Simulation summary

Al2CoSn [P63/mmc] by DFT-PBEsol → average volume per atom 15.8 A^3/atom
SiSb4S7 [P-3m1] by vdW-DF3-opt2 → average volume per atom 23.1 A^3/atom